* trigonal Ta2W2S3TeSe4 (P3m1, trigonal): DFT-LDA (remark: doubtful: it includes the strain energy of another functional's geometry) heat of formation -0.72 eV per atom